Simulation summary

Compound & System & Theory & Remark & Result \\
\hline
amorphous InGaZnO4 of low density (5.53 g/cm³) & O atom (bonded to 2 In and 1 Zn; 1.51 Å from the defect) at interstitial H (charge +1; as a hydroxyl; nearest metals Ga at 2.3 Å, Ga at 2.3 Å, Zn at 2.5 Å, In at 2.9 Å and In at 3.0 Å) & r²SCAN & not checked against measurements; a learned potential made the glass; includes a lasting rearrangement of the glass; without the cell's charged background, about 0.2 eV higher per unit of positive charge; with the core hole its sign may differ & initial-state O 1s core-level shift (CLS) from the mean O binding energy in the defect-free film -0.06 eV; initial-state chemical shift of the O 1s XPS binding energy from the same atom's defect-free value 0.31 eV \\
amorphous ternary oxide containing gallium and zinc in a mole ratio of 1 to 5 & O atom (bonded to 1 Ga and 2 Zn; 3.86 Å from the defect) at interstitial H (charge +1; as a hydroxyl; nearest metals Zn at 2.4 Å, Zn at 2.6 Å, Zn at 2.6 Å, Zn at 3.0 Å and Ga at 3.0 Å) & r²SCAN & not checked against measurements; a learned potential made the glass; without the cell's charged background, about 0.2 eV higher per unit of positive charge; with the core hole its sign may differ & initial-state O 1s core-level shift (CLS) from the mean O binding energy in the defect-free film -0.32 eV; initial-state chemical shift of the O 1s XPS binding energy from the same atom's defect-free value 0.03 eV \\
amorphous In-Ga-Zn oxide (In:Ga:Zn = 10:1:1) & O atom (bonded to 3 In and 1 Ga; 2.72 Å from the defect) at interstitial H (charge -1; as a hydroxyl; nearest metals In at 2.6 Å, Ga at 2.6 Å, Ga at 2.8 Å, In at 2.8 Å and In at 3.1 Å) & r²SCAN & not checked against measurements; a learned potential made the glass; it may ionize in a larger cell; metals trap two of the electrons, and in HSE06 such forms are almost never as stable as charge +1; includes a lasting rearrangement of the glass; without the cell's charged background, about 0.2 eV higher per unit of positive charge; with the core hole its sign may differ & initial-state O 1s core-level shift (CLS) from the mean O binding energy in the defect-free film 0.30 eV; initial-state chemical shift of the O 1s XPS binding energy from the same atom's defect-free value 0.13 eV \\
amorphous ternary oxide containing indium and gallium in a mole ratio of 3 to 1 & O atom (bonded to 3 In and 1 Ga; 2.93 Å from the defect) at an O vacancy (charge 0; the missing O was bonded to 2 In and 2 Ga; nearest metals Ga at 1.8 Å, In at 1.9 Å, Ga at 2.2 Å, In at 2.7 Å and Ga at 3.3 Å) & r²SCAN & not checked against measurements; a learned potential made the glass; it may ionize in a larger cell; with the core hole its sign may differ & initial-state O 1s core-level shift (CLS) from the mean O binding energy in the defect-free film -0.33 eV; initial-state chemical shift of the O 1s XPS binding energy from the same atom's defect-free value 0.01 eV \\
a-InGaZnO (In:Ga:Zn = 4:2:3) & O atom (bonded to 4 In; 3.91 Å from the defect) at interstitial H (charge -1; as H on metal; nearest metals In at 2.0 Å, In at 2.0 Å, In at 2.3 Å, Zn at 3.0 Å and Zn at 3.0 Å) & r²SCAN & not checked against measurements; a learned potential made the glass; usually not the lowest form at this charge; includes a lasting rearrangement of the glass; without the cell's charged background, about 0.2 eV higher per unit of positive charge; with the core hole its sign may differ & initial-state O 1s core-level shift (CLS) from the mean O binding energy in the defect-free film -0.36 eV; initial-state chemical shift of the O 1s XPS binding energy from the same atom's defect-free value 0.10 eV \\
a-InGaZnO (In:Ga:Zn = 1:3:2) & O atom (bonded to 2 Ga and 1 Zn; 3.07 Å from the defect) at an O vacancy holding one H (charge -1; as H on metal; the missing O was bonded to 2 Ga and 1 Zn; nearest metals Zn at 1.9 Å, Ga at 2.0 Å, Ga at 2.7 Å, Ga at 3.2 Å and In at 3.4 Å) & r²SCAN & not checked against measurements; a learned potential made the glass; metals trap two of the electrons, and in HSE06 such forms are almost never as stable as charge +1; without the cell's charged background, about 0.2 eV higher per unit of positive charge; with the core hole its sign may differ & initial-state O 1s core-level shift (CLS) from the mean O binding energy in the defect-free film 0.11 eV; initial-state chemical shift of the O 1s XPS binding energy from the same atom's defect-free value -0.03 eV \\
amorphous ternary oxide containing indium and gallium in a mole ratio of 1 to 1 & O atom (bonded to 2 In and 1 Ga; 3.49 Å from the defect) at interstitial H (charge -1; as a hydroxyl; nearest metals Ga at 2.4 Å, Ga at 2.4 Å, Ga at 2.6 Å, In at 2.9 Å and In at 3.1 Å) & r²SCAN & not checked against measurements; a learned potential made the glass; it may ionize in a larger cell; metals trap two of the electrons, and in HSE06 such forms are almost never as stable as charge +1; includes a lasting rearrangement of the glass; without the cell's charged background, about 0.2 eV higher per unit of positive charge; with the core hole its sign may differ & initial-state O 1s core-level shift (CLS) from the mean O binding energy in the defect-free film 0.47 eV; initial-state chemical shift of the O 1s XPS binding energy from the same atom's defect-free value 0.21 eV \\
amorphous In-Ga-Zn oxide (In:Ga:Zn = 1:1:2) & O atom (bonded to 2 In and 1 Zn; to 2 In and 2 Zn without the defect; 2.81 Å from the defect) at an O vacancy (charge +2; the missing O was bonded to 1 In, 1 Ga and 2 Zn; nearest metals Zn at 2.4 Å, In at 2.4 Å, Zn at 2.6 Å, Ga at 2.8 Å and Ga at 3.6 Å) & r²SCAN & not checked against measurements; a learned potential made the glass; includes a lasting rearrangement of the glass; without the cell's charged background, about 0.2 eV higher per unit of positive charge; with the core hole its sign may differ & initial-state O 1s core-level shift (CLS) from the mean O binding energy in the defect-free film -0.37 eV; initial-state chemical shift of the O 1s XPS binding energy from the same atom's defect-free value -0.19 eV \\
amorphous In-Ga-Zn oxide (In:Ga:Zn = 5:1:3) & O atom (bonded to 2 In and 2 Zn; 3.59 Å from the defect) at interstitial H (charge +1; as a hydroxyl; nearest metals Zn at 2.2 Å, Ga at 2.5 Å, In at 2.7 Å, In at 2.7 Å and In at 2.7 Å) & r²SCAN & not checked against measurements; a learned potential made the glass; the structure isn't a minimum in HSE06; without the cell's charged background, about 0.2 eV higher per unit of positive charge; with the core hole its sign may differ & initial-state O 1s core-level shift (CLS) from the mean O binding energy in the defect-free film 0.35 eV; initial-state chemical shift of the O 1s XPS binding energy from the same atom's defect-free value 0.00 eV \\
a-InGaZnO (In:Ga:Zn = 2:1:1) & O atom (bonded to 2 In and 1 Ga; 4.00 Å from the defect) at interstitial H (charge -1; as H on metal; nearest metals In at 1.9 Å, In at 1.9 Å, In at 2.9 Å, Zn at 3.3 Å and Ga at 3.4 Å) & r²SCAN & not checked against measurements; a learned potential made the glass; usually not the lowest form at this charge; without the cell's charged background, about 0.2 eV higher per unit of positive charge; with the core hole its sign may differ & initial-state O 1s core-level shift (CLS) from the mean O binding energy in the defect-free film 0.09 eV; initial-state chemical shift of the O 1s XPS binding energy from the same atom's defect-free value -0.12 eV \\
a-InGaZnO (In:Ga:Zn = 1:2:1) & O atom (bonded to 2 In, 1 Ga and 1 Zn; 2.85 Å from the defect) at interstitial H (charge -1; as H on metal; nearest metals Zn at 1.6 Å, In at 2.2 Å, Ga at 2.2 Å, Ga at 3.3 Å and Zn at 3.6 Å) & r²SCAN & not checked against measurements; a learned potential made the glass; usually not the lowest form at this charge; includes a lasting rearrangement of the glass; without the cell's charged background, about 0.2 eV higher per unit of positive charge; with the core hole its sign may differ & initial-state O 1s core-level shift (CLS) from the mean O binding energy in the defect-free film -0.24 eV; initial-state chemical shift of the O 1s XPS binding energy from the same atom's defect-free value -0.19 eV \\
a-InGaZnO (In:Ga:Zn = 5:1:6) & O atom (bonded to 2 In and 1 Zn; 3.87 Å from the defect) at an O vacancy holding one H (charge -1; as H on metal; the missing O was bonded to 1 In, 1 Ga and 1 Zn; nearest metals In at 1.7 Å, In at 2.0 Å, In at 2.3 Å, Zn at 2.3 Å and Zn at 3.7 Å) & r²SCAN & not checked against measurements; a learned potential made the glass; the structure isn't a minimum in HSE06; metals trap two of the electrons, and in HSE06 such forms are almost never as stable as charge +1; without the cell's charged background, about 0.2 eV higher per unit of positive charge; with the core hole its sign may differ & initial-state O 1s core-level shift (CLS) from the mean O binding energy in the defect-free film -0.65 eV; initial-state chemical shift of the O 1s XPS binding energy from the same atom's defect-free value -0.10 eV \\
amorphous In-Ga-Zn oxide (In:Ga:Zn = 2:1:3) & O atom (bonded to 1 In, 1 Ga and 2 Zn; 3.00 Å from the defect) at an O vacancy (charge 0; the missing O was bonded to 2 In, 1 Ga and 1 Zn; nearest metals Ga at 1.7 Å, In at 2.1 Å, In at 2.4 Å, Zn at 2.7 Å and Zn at 2.9 Å) & r²SCAN & not checked against measurements; a learned potential made the glass; it may ionize in a larger cell; with the core hole its sign may differ & initial-state O 1s core-level shift (CLS) from the mean O binding energy in the defect-free film 0.29 eV; initial-state chemical shift of the O 1s XPS binding energy from the same atom's defect-free value 0.00 eV \\
a-InGaZnO (In:Ga:Zn = 2:1:2) & O atom (bonded to 1 In and 3 Zn; 3.35 Å from the defect) at an O vacancy holding two H (charge +2; as one H on metal and a hydroxyl; the missing O was bonded to 3 In and 1 Ga; nearest metals Ga at 1.8 Å, In at 2.3 Å, In at 2.5 Å, In at 2.5 Å and Ga at 3.6 Å) & r²SCAN & not checked against measurements; a learned potential made the glass; without the cell's charged background, about 0.2 eV higher per unit of positive charge; with the core hole its sign may differ & initial-state O 1s core-level shift (CLS) from the mean O binding energy in the defect-free film 0.04 eV; initial-state chemical shift of the O 1s XPS binding energy from the same atom's defect-free value 0.27 eV \\
amorphous Ga-Zn oxide (Ga:Zn = 1:1) & O atom (bonded to 1 Ga and 3 Zn; 3.97 Å from the defect) at an O vacancy holding two H (charge 0; as two H on metals; the missing O was bonded to 2 Ga and 2 Zn; nearest metals Ga at 1.9 Å, Zn at 2.3 Å, Zn at 2.7 Å, Zn at 3.0 Å and Ga at 3.0 Å) & r²SCAN & not checked against measurements; a learned potential made the glass; with the core hole its sign may differ & initial-state O 1s core-level shift (CLS) from the mean O binding energy in the defect-free film 0.25 eV; initial-state chemical shift of the O 1s XPS binding energy from the same atom's defect-free value 0.17 eV \\
amorphous ternary oxide containing indium and zinc in a mole ratio of 1 to 1 & O atom (bonded to 2 In and 2 Zn; 3.54 Å from the defect) at an O vacancy (charge +2; the missing O was bonded to 3 In and 2 Zn; nearest metals In at 2.0 Å, In at 2.4 Å, Zn at 2.5 Å, Zn at 2.7 Å and In at 2.7 Å) & r²SCAN & not checked against measurements; a learned potential made the glass; without the cell's charged background, about 0.2 eV higher per unit of positive charge; with the core hole its sign may differ & initial-state O 1s core-level shift (CLS) from the mean O binding energy in the defect-free film -0.01 eV; initial-state chemical shift of the O 1s XPS binding energy from the same atom's defect-free value 0.00 eV \\
amorphous ternary oxide containing indium and zinc in a mole ratio of 1 to 2 & O atom (bonded to 2 In and 2 Zn; 2.49 Å from the defect) at an O vacancy holding two H (charge 0; as two H on metals; the missing O was bonded to 4 In; nearest metals In at 2.3 Å, In at 2.6 Å, In at 2.6 Å, In at 2.8 Å and Zn at 3.0 Å) & r²SCAN & not checked against measurements; a learned potential made the glass; with the core hole its sign may differ & initial-state O 1s core-level shift (CLS) from the mean O binding energy in the defect-free film -0.38 eV; initial-state chemical shift of the O 1s XPS binding energy from the same atom's defect-free value -0.48 eV \\
a-InGaZnO (In:Ga:Zn = 2:3:1) & O atom (bonded to 1 In and 2 Ga; 2.62 Å from the defect) at interstitial H (charge -1; as a hydroxyl; nearest metals Zn at 2.5 Å, Ga at 2.6 Å, In at 2.8 Å, In at 2.9 Å and In at 3.0 Å) & r²SCAN & not checked against measurements; a learned potential made the glass; metals trap two of the electrons, and in HSE06 such forms are almost never as stable as charge +1; includes a lasting rearrangement of the glass; without the cell's charged background, about 0.2 eV higher per unit of positive charge; with the core hole its sign may differ & initial-state O 1s core-level shift (CLS) from the mean O binding energy in the defect-free film -0.12 eV; initial-state chemical shift of the O 1s XPS binding energy from the same atom's defect-free value -0.15 eV \\
a-InGaZnO (In:Ga:Zn = 3:1:1) & O vacancy holding two H (charge +2) & r²SCAN & not checked against measurements; a learned potential made the glass; without the cell's charged background, about 0.2 eV higher per unit of positive charge; with the core hole its sign may differ & average over 4 defect sites of the mean initial-state O 1s core-level binding-energy shift of non-hydroxyl O atoms within 4 Å of the defect, relative to the same atoms without the defect 0.11 eV; initial-state O 1s BE shift (avg. over non-OH O within 4 Å of the defect vs. same atoms without it, min. of 4 sites) -0.04 eV; maximum over 4 defect sites of the mean initial-state O 1s core-level binding-energy shift of non-hydroxyl O atoms within 4 Å of the defect, relative to the same atoms without the defect 0.19 eV \\